Calculated properties

Formula  Space group  System  Functional  Remark  Result
F⁻ attack on the germanium model cluster GeH2F-GeH3 with Ge–Ge bond rupture in aqueous solution  -  plus 3 explicit H2O, etchant conc. 1 M, proceeding associatively on a path other than the lowest found  r2SCAN-D4/SMD//B3LYP-D4  this method missed its lab check; rough, as a constrained structure stands in for a saddle; ωB97M-V's barriers for Ge and SiGe are far above those from measured etch rates  effective activation Gibbs energy at 25 °C (maximum rise above the lowest preceding minimum, reactants included) 124.8 kJ/mol
Sn-doped m-HfO2 (space group P21/c), 6.25 cat.% Sn, with uncompensated O vacancies at 1.56% of O sites  -  fully relaxed, single Hf30Sn2O63 SQS  DFT (PBEsol)  not checked against measurements  average low-frequency dielectric constant at constant strain 19.0; direction-averaged optical permittivity 5.09; minimum principal value of the static relative permittivity tensor at fixed strain 15.6; intermediate principal static κ at fixed strain 19.8; ε_max^S (static, largest principal value) 21.7
Pd5SnP  P4/mmm, tetragonal  at the r2SCAN equilibrium geometry  r2SCAN + Boltzmann transport with a constant mean free path  this method missed its lab check; the mean Hall coefficient's sign depends on the scattering that is assumed  normal Hall coefficient at 295 K (low field along a, negative for n-type conduction) -0.966 ×10⁻¹⁰ m³/C; weak-field ordinary Hall constant at 295 K for a c-axis field (positive if hole-like) -2.97 ×10⁻¹⁰ m³/C; ordinary R_H at 295 K (low-field limit, directional average, negative if electron-like) -1.63 ×10⁻¹⁰ m³/C
SiCl4 adsorbed on the β-Si3N4(0001) surface bearing 6.0 F and 6.0 NH groups per nm²  -  coverage 0.67 × 10¹⁴ cm⁻², molecular state  r2SCAN+rVV10  not checked against measurements  adsorption energy, defined as E(adsorbate/surface) − E(surface) − E(free adsorbate) -0.39 eV
the gas-phase dissociation GeMe2Et → GeMe2 + C2H5  -  -  r2SCAN-D4//ωB97X-D3(BJ)  not checked against measurements; a structure keeps a stray imaginary mode  BDE at 0 K 1.87 eV
Si-I  -  Er_Si, net charge -1, off-centre Er in the optimised geometry  DFT (PBEsol)  from a small supercell, whose images affect the defect strongly; rough, as it relaxed to another structure than r2SCAN's; that move may be an artifact of one k-point; rough, as its distortion may be an artifact of one k-point  4th shortest Er···Si contact distance among Si atoms adjacent to Er or to its initial position 2.88 Å; radial force constant for the 4th shortest Er–Si contact (counting Si atoms neighbouring Er or its unrelaxed site) 3.6 eV/Å²; 5th shortest Er···Si contact distance among Si atoms adjacent to Er or to its initial position 2.96 Å; radial force constant for the 5th shortest Er–Si contact (counting Si atoms neighbouring Er or its unrelaxed site) 2.3 eV/Å²
AlMe3 adsorbed on bare bixbyite In2O3(111)  -  coverage 0.56 per nm², intact  ωB97M-V//r2SCAN+rVV10  not checked against measurements; at best metastable, as a reacted form is lower in r2SCAN+rVV10  adsorption energy relative to ½ Al2Me6 -2.02 eV
silicon (space group Fd-3m) substitutionally doped with bismuth to 7.7×10²⁰ atoms/cm³ (1.56 atomic percent)  -  non-SOC calculation, ordered array of neutral impurities, host at its undoped r2SCAN lattice constants  TASK on r2SCAN geometries  not checked against measurements  ΔE_C on doping, lowest sublevel of the split edge -0.114 eV; CB-edge spectral weight in the lowest split level 82 %; shift of the second-lowest split CBM level upon doping 0.066 eV; spectral weight of the second-lowest sublevel of the split CBM 11 %